Task: estimate the ωB97M-V/SMD//B3LYP-D4 result for the aqueous cleavage of the Ti-N bond of TiF3-NHTi(OH)3 (a cluster model of the oxidised surface of a nitride of Ti) by HF with H3O⁺ (3 further explicit waters, etchant at 1 mol/L, its parts already together, a path on which the metal first binds the new group) (remark: this method missed its lab check; in ωB97M-V/SMD it lies below a neighboring minimum, so is no barrier from that side; includes the metal's uptake of water; the metal may hold too few waters; forms with a further bridge, which can be much lower, were left out).
Answer: Gibbs energy of the second transition state relative to the separated reactants (H transfer, 25 °C) -90.9 kJ/mol

Q: What does LAK + Landauer transport give for the (41-52) twin boundary in WC-type TaN (remark: the same calculation in r2SCAN missed its lab check on pure metals' clean boundaries; a lower structure may exist; sensitive to the cell, as the crystal has few channels)?
A: The specific resistance is 102 fΩ m², the mean electron reflection probability is 73.9 % and the Landauer conductance per area is 0.007250 ×10¹⁵ S/m².

Q: What does ωB97X-D3(BJ) give for the protonolysis reaction InFI2(g) + HI(g) → InI3(g) + HF(g)?
A: The In-F distance (reacting bond in the first reactant) is 1.94 Å, the In-F Mayer bond order (reacting bond in the first reactant) is 0.86, the Hirshfeld charge on the In in the first reactant is 0.58 e, the H-I distance (reacting bond in the second reactant) is 1.61 Å and the H-I Mayer bond order (reacting bond in the second reactant) is 0.99.

Task: estimate the r²SCAN on HSE06 geometries result for Sb on C's site in C (Fd-3m) (charge 0, spin 1/2, about C3v symmetry, nucleus: C with 4 C at 1.53 to 1.55 Å, 4.39 Å from the atom with the most spin, mean of 3 alike) (remark: the cell is far too small for this state).
Answer: net spin on the atom (in its Voronoi cell) 0.009 electrons

Task: estimate the DFT (r2SCAN) result for an O atom (bonded to 1 In and 3 Zn; 3.76 Å from the defect) at an O vacancy holding one H (charge -1; as H on metal; the missing O was bonded to 2 In and 2 Zn; nearest metals Zn at 1.9 Å, In at 1.9 Å, Zn at 2.4 Å, In at 2.6 Å and Zn at 3.0 Å) in a-InZnO (In:Zn = 1:2) (remark: not checked against measurements; a learned potential made the glass; it may ionize in a larger cell; metals trap two of the electrons, and in HSE06 such forms are almost never as stable as charge +1; without the cell's charged background, about 0.2 eV higher per unit of positive charge; with the core hole its sign may differ).
Answer: initial-state O 1s binding-energy shift (relative to its element's mean in the defect-free film) 0.31 eV and initial-state O 1s binding-energy shift (relative to the same atom without the defect) 0.06 eV

Q: What does PBEsol on HSE06 geometries give for the Ca_Al-Ca_Al associate in 2H-AlN (charge -1, spin 1/2, about Cs symmetry, nucleus: Ca with 5 N at 2.17 to 2.81 Å, part of the defect, 2.27 Å from the atom with the most spin) (remark: the isotropic part lacks core polarization)?
A: The isotropic ⁴³Ca hyperfine coupling a is 3.64 MHz and the axial ⁴³Ca hyperfine coupling b (A∥ = a + 2b) is -2.03 MHz.

Task: estimate the HSE06 on r²SCAN geometries result for an O atom (bonded to 2 In and 1 Ga; 3.58 Å from the defect) at interstitial H (charge +1; as a hydroxyl; nearest metals In at 2.5 Å, Zn at 2.5 Å, Zn at 2.8 Å, In at 2.9 Å and In at 3.0 Å) in amorphous In-Ga-Zn-O (In:Ga:Zn = 3:2:1) (remark: such values missed their lab check; a learned potential made the glass).
Answer: quadrupole coupling C_Q of ¹⁷O 5.23 MHz

Task: estimate the r²SCAN molecular dynamics result for the recoil ejection of S from the surface of reconstructed m-HfO2(001), clean until 2.8 O per nm² were replaced by S (single trajectory, topmost S bonded to 2 Hf atoms of the slab and given 8.662 eV of kinetic energy along the outward normal, 1.06 nm² supercell, T = 0 K).
Answer: gain in potential energy (at 92.17 fs) 7.76 eV

Q: What does HISS give for Mg_In in cubic In2O3 (6-coordinate In site, mean In–O bond length 2.19 Å, spin-only moments 1 μB (charge 0) and 0 μB (charge -1), charge -1 in a higher-lying local minimum) (remark: the same atoms are lower as another defect; the carrier changes its orbital on the way; the host also self-traps holes; such barriers missed their lab check, and real ones can be far lower)?
A: The Marcus capture barrier (hole capture at charge -1) is 0.00 eV.

Q: What does r²SCAN-D4//ωB97X-D3(BJ) give for the gas-phase dissociative electron attachment e⁻ + Cr(CO)4(SMe2) → Cr(CO)3(SMe2)⁻ + CO (remark: not checked against measurements; the double hybrid and the other functionals disagree)?
A: The thermochemical threshold energy at 0 K is 0.64 eV.

Task: estimate the r²SCAN+rVV10 result for the (N_Se)_2 complex on adjacent sites across the thickness of a free-standing 2H-MoSe2 single layer (remark: such values missed their lab check).
Answer: transition level above valence band (0/-1) 1.38 eV, transition level below conduction band (0/-1) 0.19 eV, transition level relative to the vacuum level (0/-1) -4.20 eV, transition level above valence band (-1/-2) 1.56 eV, transition level below conduction band (-1/-2) 0.01 eV and transition level relative to the vacuum level (-1/-2) -4.02 eV

Q: What does r²SCAN ΔSCF on r²SCAN+rVV10 geometries give for a C atom (in C5HF6O2; bonded to H and 2 C) of reacted hexafluoroacetylacetone (enol) (split into C5HF6O2 (on Zn) and H (on O)) on hydroxylated wurtzite ZnO(10-10) bearing terminal OH, bridging OH and H2O at 3.0, 3.0 and 3.0 per nm² respectively (θ = 0.75 nm⁻²) (remark: not checked against measurements; other products may be lower)?
A: The core-level C 1s binding-energy shift (relative to C bonded to H and 2 C in gaseous Hhfac) is -2.20 eV, the initial-state part of the C 1s shift (relative to C bonded to H and 2 C in gaseous Hhfac) is -0.94 eV and the final-state (screening) part of the C 1s shift (relative to C bonded to H and 2 C in gaseous Hhfac) is -1.26 eV.

Q: What does harmonic transition-state theory on rev-vdW-DF2 give for the reaction Rh(C2H4)2(Cp)* → Rh(cyclo[CCHCHCHCH])(C2H4)2* + H* on Rh(211) precovered with 7.9 NH per nm² (simulation cell of 1.78 nm² in the surface plane) (remark: this method missed its lab check on clean surfaces' barriers; may be too fast, as any rise to the separated fragments isn't counted)?
A: The log10 of the forward rate constant in s⁻¹ (200 °C) is 3.7, the log10 of the forward rate constant in s⁻¹ (300 °C) is 5.1, the log10 of the forward rate constant in s⁻¹ (400 °C) is 6.2 and the log10 of the reaction probability per collision from the gas (300 °C, if the layer doesn't block it) is -5.6.

Task: estimate the rev-vdW-DF2 result for an ordered monolayer of the phosphonic acid C10H6F17O3P (R-PO(OH)2 → RPO3H* + H*, R = 1H,1H,2H,2H-perfluorodecyl, H* on a surface anion) on pristine α-Al2O3(1-102) (2.05 × 10¹⁴ molecules/cm², 1 per cell).
Answer: number of gauche bonds in the tails 0 per cell, mean number of bonds to the surface 2 per molecule and mean bond length from the molecule's O to the surface's Al 1.83 Å

Task: estimate the DD-r²SCAN result for the H_i-W_Hf associate in ordered Hf0.5Zr0.5O2 (Pc, monoclinic) (spin magnetic moments of 1 and 2 μB in charge states 0 and -1, respectively, metastable in charge state -1) (remark: the carrier changes its orbital on the way; one vibration describes it poorly; such barriers missed their lab check, and real ones can be far lower).
Answer: Marcus capture barrier (electron capture at charge 0) 0.00 eV

Q: What does DD-r²SCAN give for Ag_Si in alpha-quartz SiO2 (P3_221, trigonal) (overall spin moment 1 μB when the defect charge is 0, 0 μB when it is -1) (remark: a lower electronic state was found; one vibration describes it poorly; such values missed their lab check)?
A: The Huang Rhys factor (charge 0, from the geometry of charge -1) is 91, the effective phonon energy (charge 0, along the 0/-1 configuration coordinate) is 15 meV, the Huang Rhys factor (charge -1, from the geometry of charge 0) is 110, the effective phonon energy (charge -1, along the 0/-1 configuration coordinate) is 19 meV, the emission width at 0 K (electron capture at charge 0) is 0.58 eV and the emission width at 0 K (hole capture at charge -1) is 0.50 eV.

Task: estimate the PBEsol on r²SCAN+rVV10 geometries result for a Pca2_1 Hf0.5Zr0.5O2(001) ferroelectric capacitor with RuAl(110) top and bottom electrodes in short circuit (8 cation planes thick, ordered alloy, CsCl-type RuAl strained to fit the film, abrupt single-domain model, polarization counted from cubic fluorite, with 1/2 O removed and 1/2 N added for each outermost cation at its top interface, polarized away from the top interface) (remark: not checked against measurements).
Answer: out-of-plane electric field in the film (negative if it opposes the polarization) 0.1 MV/cm

Q: What does r²SCAN+rVV10//rev-vdW-DF2 give for ZrCl4(g) + 4/3 Si3H8(g) → ZrSi2(s) + 2 SiCl2(g) + 16/3 H2(g) (remark: this method missed its lab check, putting depositions too far uphill)?
A: The electronic reaction energy is 3.32 eV, the reaction free energy with each gas at 1 bar (200 °C) is 0.43 eV, the reaction free energy with each gas at 1 bar (300 °C) is -0.10 eV and the reaction free energy with each gas at 1 bar (400 °C) is -0.64 eV.

Q: What does PW6B95-D3(BJ)//ωB97X-D3(BJ) give for the gas-phase abstraction Rh(Me-amd)(CO)2 + Cl → Rh(CH3NC(CH2)NCH3)(CO)2 + HCl (Me-amd: N,N'-dimethylacetamidinate) (remark: the same calculation in ωB97M-V missed its lab check on activation energies; the saddle lies below the separated products)?
A: The activation enthalpy at 298 K (from separated reactants, doublet path) is -35.8 kJ/mol.

Task: estimate the r²SCAN ΔSCF on r²SCAN+rVV10 geometries result for an O atom (bonded to H and C, and to Mg of the surface; donating an H bond to O) of intact adsorbed iPrOH on clean (100) surface of MgO (θ = 0.71 nm⁻²).
Answer: core-level O 1s binding energy (from the vacuum level of the adsorbate-free surface, calibrated to one measured line) 537.13 eV, core-level O 1s binding-energy shift (relative to the substrate's own line) 3.26 eV, initial-state part of the O 1s shift (relative to the substrate's own line) 2.46 eV and final-state (screening) part of the O 1s shift (relative to the substrate's own line) 0.80 eV

Task: estimate the r²SCAN with HSE06 band edges result for Ar_i in cubic ordered Ga0.75Al0.25P (P-43m, cubic) (ordered alloy, chemical potentials referenced to the elemental phases) (remark: a lower state may be missing; not checked against measurements).
Answer: formation energy with Fermi level in mid gap 5.78 eV and most stable charge with Fermi level in mid gap 0.00 e

Q: What does LDA on r²SCAN+rVV10 geometries give for an m-ZrO2 (-111) slab in vacuum (P21/c, 3 cation layers) (4 H2O adsorbed on each surface per 44 Å² cell) (remark: not checked against measurements; some molecules are loosely bound and turn easily; sensitive to the arrangement of H)?
A: The magnitude of the difference between its faces' vacuum levels is 0.04 eV.

Task: estimate the harmonic transition-state theory on RPBE//rev-vdW-DF2 result for Ru(CO)3* → Ru(CO)2* + CO* on Al/Ru-terminated RuAl(110).
Answer: log10 of the forward rate constant in s⁻¹ (200 °C) 12.0, log10 of the forward rate constant in s⁻¹ (300 °C) 12.1, log10 of the forward rate constant in s⁻¹ (400 °C) 12.2 and log10 of the backward rate constant in s⁻¹ (300 °C, per site at unit coverages) 7.8

Q: What does r²SCAN+rVV10 give for the Ge(111) surface with each top-layer Ge bonded to one Cl, after 1.6 O/nm² are adsorbed (lateral cell area of 1.25 nm²) (remark: a rebuilt layer, which a real surface needn't reach)?
A: The number of broken back bonds in the cell is 2.